Computed values

compound, symmetry, case, theory, remark, result
F–Si(100)(2×1) with one Si–F bond per dimer atom, -, "surface Si atom (bonded to F and 3 Si, and to N of the adsorbate; 1.2 Å below the adsorbate-free surface's top heavy atom) beside intact adsorbed Zr(NMe2)4, coverage 0.85 per nm²", r²SCAN ΔSCF on r²SCAN+rVV10 geometries, "its lab check passed, but had no case like this; at best metastable, as a reacted form is lower", "Si 2p3/2 binding energy (referenced to the vacuum level of the adsorbate-free surface, calibrated to one measured line) 106.69 eV; Si 2p3/2 binding energy shift relative to the substrate peak 1.15 eV; Si 2p3/2 initial-state shift vs. the substrate line 0.87 eV; Si 2p3/2 core-level shift from the substrate line (final-state part only) 0.28 eV"
"adsorbed CH on RhAl(110) (mixed Al/Rh termination, Al(CH3) precoverage 5.9 nm⁻²)", -, 1.01 nm² cell, rev-vdW-DF2, an adsorbed state may be short-lived, Bader charge on the adsorbate (net) -1.06 e; change in surface work function after adsorption -0.03 eV; highest harmonic wavenumber of the adsorbate 3021 cm⁻¹
gas-phase reaction Cu[MeC(NMe)2] + CH3 → Cu(CH3NC(CH3)NCH2) + CH4, -, "Me-amd: N,N'-dimethylacetamidinate", transition-state theory with Eckart tunneling on ωB97M-V//ωB97X-D3(BJ), "not checked against measurements; overstated, as the saddle lies below the reactants", log10 of the bimolecular rate constant in cm³/(molecule·s) at 100 °C (high-pressure limit) -11.2; log10 of the bimolecular rate constant in cm³/(molecule·s) at 200 °C (high-pressure limit) -11.7; log10 of the bimolecular rate constant in cm³/(molecule·s) at 300 °C (high-pressure limit) -12.0; log10 of the bimolecular rate constant in cm³/(molecule·s) at 400 °C (high-pressure limit) -12.2
pristine copper (111) substrate, -, "surface Cu atom (bonded to 9 Cu, and to In of the adsorbate; level with the adsorbate-free surface's top heavy atom; one of 3 alike) beside intact adsorbed (3-dimethylaminopropyl)dimethylindium, coverage 1.14 per nm²", r²SCAN+rVV10, "partly dissociated, with a bond stretched by over 18%; at best metastable, as a reacted form is lower", shortest Cu–Cu bond 2.49 Å; maximum bond distance r_max(Cu–Cu) 2.54 Å; d(Cu–In_ads) 2.82 Å
pristine TiC(100) surface, -, "etch step CCl4(g) → CCl3 (on 2 Ti) + Cl (on 1 Ti), where the CCl3 is held only through its Cl, with no bond from its C to the surface (CCl4 breaking its C-Cl bond), 1.21 nm² cell", transition-state theory on r²SCAN+rVV10, not checked against measurements, "log10 r (r in s⁻¹ per free site) from the gas phase at 1 Torr, 600 °C 4.1; log10 k (k in s⁻¹) at 25 °C, starting from the adsorbed state 7.0; log10 k (k in s⁻¹) at 250 °C, starting from the adsorbed state 9.7; log10 k (k in s⁻¹) at 600 °C, starting from the adsorbed state 11.2"
HfSiO4, I41/amd, "N on O's site next to P on Si's site, in its lowest form at each charge", HSE, not checked against measurements, "lowest principal value of the defect elastic dipole, q = -2, Fermi energy at the valence-band maximum (expansion positive) 9.0 eV; intermediate principal value of the elastic dipole tensor (positive = expansive) for charge state -2, Fermi level at the VBM 9.5 eV; largest principal value of the elastic dipole tensor in charge state -2 with the Fermi level at the VBM (positive for lattice expansion) 22.6 eV"
"reaction SiH(SiH3)2-SiH3 + HF2⁻ (Si-Si cleavage, aqueous, Si cluster model)", -, "2 further explicit waters, etchant at 1 mol/L, an alternative to the lowest path found, associative path", ωB97M-V/C-PCM//B3LYP-D4, this method missed its lab check, Gibbs energy of activation at 25 °C taken as the largest increase from the reactants or any preceding minimum 110.2 kJ/mol
cleavage of SiHCl3* into SiHCl2* and Cl* on the (111) face of Ni/Si-terminated NiSi predosed with 1.3 iPr-amd per square nanometre, -, "1.54 nm² cell, iPr-amd: N,N'-diisopropylacetamidinate", rev-vdW-DF2, "this method missed its lab check on clean surfaces' barriers; a lower path, on which other bonds change too, may exist", forward activation barrier from the adsorbed reactant 1.14 eV; reverse barrier referenced to the products adsorbed separately 2.43 eV; ETS relative to the gas-phase reactant 0.66 eV
amorphous In-Ga-Zn oxide (In:Ga:Zn = 3:1:1), -, "O atom (bonded to 3 In and 1 Ga; 3.08 Å from the defect) at interstitial H (charge -1; as a hydroxyl; nearest metals Zn at 2.3 Å, In at 2.5 Å, Zn at 2.5 Å, In at 2.7 Å and In at 3.0 Å)", r²SCAN, "not checked against measurements; a learned potential made the glass; metals trap two of the electrons, and in HSE06 such forms are almost never as stable as charge +1; without the cell's charged background, about 0.2 eV higher per unit of positive charge; with the core hole its sign may differ", "initial-state oxygen 1s core-electron binding energy minus its mean value in the film without defects 0.03 eV; initial-state contribution to the O 1s binding energy shift, referenced to the same atom with no defect present -0.11 eV"
"amorphous multicomponent oxide with In, Ga and Zn cations in a mole ratio of 2:1:2", -, "O atom (bonded to 2 Ga and 1 Zn at 1.83 to 1.95 Å), defect-free, quenched sample 5", r²SCAN with semicore states, such values missed their lab check; a learned potential made the glass, ¹⁷O C_Q 3.28 MHz
As2Se3 (amorphous), -, "reaction As-As + HF → As-F + H-As of one molecule with one As-As bond, at the bond with the lowest transition state found", r²SCAN on r²SCAN+rVV10 geometries, "barely checked against measurements; a learned potential made the glass; probably about 0.2 eV too low, to judge by coupled cluster on molecules", barrier height from the molecule's lowest-energy configuration adjacent to the bond 1.22 eV
a-InGaZnO4, -, "O vacancy holding one H (charge 0; as H on metal; the missing O was bonded to 1 Ga and 2 Zn; nearest metals Ga at 1.9 Å, Zn at 1.9 Å, Zn at 2.2 Å, Zn at 3.4 Å and Ga at 3.8 Å)", LAK on r²SCAN geometries, not checked against measurements; a learned potential made the glass; it may ionize in a larger cell; this form is never the stable one in HSE06, "standard deviation σ of the entire In, Ga and H hyperfine pattern in ESR 151.2 mT; rms width of the whole ESR spectrum from In, Ga and H hyperfine coupling with the dominant nucleus omitted 20.9 mT; spin participation ratio (as a fraction of a cell of about 170 atoms) 0.026"
single Si vacancy in the near-interface region of Si2N2O on (001)-oriented Si, -, "0.9 Å into the Si from interface 2, at a site bonded to 1 N + 1 O + 2 Si", TASK, one site in one model; its rebonding leaves an atom further out short of a bond; a broken-symmetry spin state; the same calculation in HSE06 missed its lab check, effective correlation energy U for defect charge q = +1 0.30 eV
α-cristobalite SiO2(101) with 2.4 OSiMe3 and 2.4 OH per nm², -, "recoil ejection of OH from the surface, kick along the outward normal to the group OH as a whole, which has 1 O-Si bond to the surface and whose O lies 4.38 Å below the highest atom, 1.63 nm² cell at 0 K", r²SCAN molecular dynamics, not checked against measurements; the threshold for a recoil of one of its atoms alone could be quite different, energy threshold for recoil-induced ejection (E_thr) 7.21 eV; threshold recoil energy as a multiple of the removal energy without relaxation 1.20
F-43m AlP containing 3.8×10²⁰ cm⁻³ of Zn_Al defects (1.56% of Al sites), -, "periodic array of neutral dopants, at the undoped r2SCAN lattice, no spin-orbit coupling", LAK on r²SCAN geometries, not checked against measurements, valence band maximum relative to the Fermi level in the undoped crystal with the same hole density and a uniform neutralising background 0.080 eV
ordered Hf0.5Zr0.5O2, #7, "nearest-neighbor Si_Hf–W_Hf pair, polar orthorhombic phase, Hf and Zr in alternate (001) planes, charge -1, spin 3/2, about C1 symmetry, nucleus: O with 1 Zr at 2.09 Å, 1 W at 2.13 Å and 1 Hf at 2.14 Å, 2.13 Å from the atom with the most spin", r²SCAN on HSE06 geometries, "the sign means little, as η is near 1", quadrupolar coupling constant χ of oxygen-17 -1.90 MHz
"Pca2₁ HfO2 with 6.25% Gd on cation sites, compensated by vacancies on 1.56% of O sites", -, "(001) film at 0% biaxial strain, one quasi-random Hf30Gd2O63 cell, uniform polarization reversal with oxygen crossing the cation planes, through Pbcm", r²SCAN+rVV10, -, average displacement of the anions with respect to the cations 0.700 Å; Z* of an anion averaged over its travel -2.04 e
"thermal ALD of NiSi2 on Si-terminated NiSi2(111) from Ni(EtCp)2, then SiH2Cl2", -, "doses: 10 Pa for 2 s then 100 Pa for 10 s, with 5 s purges", a mean-field microkinetic model on optB88-vdW//rev-vdW-DF2 (worse than guessing on published processes), "this model missed its lab check; growth from the precursor alone may be false; the model has no sink for the precursor's carbon, so any that stays limits growth; saturation is unsure, as dense layers rebuild the surface; unlimited, CVD-like growth from an endless supply of gas, off the film's composition, with solid C favoured", net Ni growth per cycle at 300 °C 200 atoms/nm²; net Si growth per cycle at 300 °C 0.55 atoms/nm²
non-crystalline In-Zn oxide of metal composition In:Zn = 1:1, -, "O atom (bonded to 3 In and 1 Zn; 3.94 Å from the defect) at interstitial H (charge -1; as H on metal; nearest metals Zn at 1.7 Å, Zn at 1.8 Å, Zn at 2.8 Å, Zn at 3.1 Å and In at 3.5 Å)", r²SCAN, such values missed their lab check; a learned potential made the glass; usually not the lowest form at this charge, ¹⁷O C_Q 2.49 MHz; asymmetry parameter η of the electric field gradient tensor 0.19
non-crystalline In-Zn oxide of metal composition In:Zn = 1:2, -, "Zn atom (bonded to 4 O at 1.95 to 2.02 Å), defect-free, quenched sample 6", r²SCAN with semicore states, such values missed their lab check; a learned potential made the glass, zinc-67 quadrupolar coupling C_Q -15.5 MHz
reactant complex of the gas-phase reaction Ru(C2H5)Cp(CO)2 + Si(OH)3(Si(OH)3) → Ru(Si(OH)3)(C2H5)(CO)2 + Si(OH)3(cyclo[CHCHCHCHCH]), -, "singlet; second reactant: a molecular model of an oxygen vacancy, which is an Si-Si bond; surface modeled: silica", ωB97X-D3(BJ), -, length of the Ru–C bond that is cleaved in the reaction 2.24 Å; Mayer bond order (MBO) of the Ru–C bond cleaved during the reaction 1.91; internuclear distance R(Si-Si) of the bond that undergoes scission 2.32 Å; Mayer bond index of the scissile Si–Si bond 0.88; d(Ru–Si) for the bond formed by the reaction 4.55 Å; Mayer bond order for the ruthenium–silicon bond established in the course of the reaction 0.00
CH3Br* → CH3* + Br* on the Sc/Si-terminated ScSi(010) surface (lattice constants c < a < b), -, -, r²SCAN+rVV10//rev-vdW-DF2, the same calculation in rev-vdW-DF2 missed its lab check, forward activation barrier from the adsorbed reactant 0.04 eV; ETS relative to the gas-phase reactant -0.69 eV
"thermal ALD of Ni on Ni(111) from Ni(tmeda)Cl2, then O3, then H2", -, "doses: 10 Pa for 2 s then 100 Pa for 10 s then 100 Pa for 10 s, with 5 s purges, tmeda: tetramethylethylenediamine", a mean-field microkinetic model on optB88-vdW//rev-vdW-DF2 (worse than guessing on published processes), "this model missed its lab check; the model has no sink for the precursor's carbon, so any that stays limits growth", "bottom of the ALD process temperature window, scan of 50–400 °C 150 °C"
CuInP2S6-type monolayer of AgLaP2Se6, -, uniform polarization reversal at fixed lattice, DFT-LDA, not checked against measurements, polarization switching barrier 261.23 meV per 10-atom cell